First-principles data

Calculations on the reaction O-H* + HfI4 → O-HfI3* + HI at a full inhibitor layer of (dimethylamino)trimethylsilane (bound by SiMe3(NMe2) + H* → SiC3H9* + C2H7N; 2.5 per nm²), less one molecule per cell, on a-HfO₂ (6.7 OH/nm²) (surface cell area 1.19 nm², p = 10 Pa) with transition-state theory on ωB97M-V//r²SCAN+rVV10 (remark: not checked against measurements; a higher saddle may lie on the way; a lower path may exist; from a constrained structure, not a true saddle; one patch of a glass that a learned potential made; the rate leaves out the wait in a deeper state, so may be far too fast; the top may be a constrained point on the way into the layer; with estimated vibrations) yield a log10[k(250 °C)/s⁻¹] for the adsorbed precursor state reacting of 0.0.